r²SCAN run on tetragonal La-Ru-Pt compound La2RuPt (No. 123) finished: occupation n_5d per La atom = 2.1, La 5d-band center vs. EF (occupied states) = -2.48 eV, occupation n_4f per La atom = 0.2, La 4f-band center vs. EF (occupied states) = -1.81 eV, occupation n_4d per Ru atom = 7.4, Ru 4d-band center vs. EF (occupied states) = -1.53 eV
r2SCAN+U run on monoclinic indium plutonium fluoride (InPu2F8) (No. 8) finished: volume per atom = 16 Å³ per atom
r2SCAN+rVV10 run on triclinic C22H15Cl2O6P (No. 1) finished: single-crystal elastic constant C44 = 6.9 GPa, single-crystal elastic constant C55 = 5.0 GPa, single-crystal elastic constant C66 = 4.5 GPa, single-crystal elastic constant C14 = -1.8 GPa, single-crystal elastic constant C15 = -0.3 GPa, single-crystal elastic constant C16 = -0.1 GPa
r²SCAN run on Y3CuIn5 (P-62m) finished: occupation n_4d per Y atom = 2.1, Y 4d-band center vs. EF (occupied states) = -2.04 eV, occupation n_3d per Cu atom = 9.7, Cu 3d-band center vs. EF (occupied states) = -3.40 eV, occupation n_5s per In atom = 1.1, In 5s-band center vs. EF (occupied states) = -6.11 eV